Calculated properties

formula	symmetry	functional	volume [Å³ per atom]
Rb32ThTi7O32	P1	r2SCANh	21.8